Calculated properties

Crystal & Space group & Theory & Energy of mixing from La2TaNbO8 and Y2TaNbO8 in the C2 structure [meV/atom] \\
\hline
La$_{3}$YTa$_{2}$Nb$_{2}$O$_{16}$ & C2 & r2SCAN meta-GGA & 8.885 \\
LaYTaNbO$_{8}$ & C2 & DFT (PBEsol) & 11.59 \\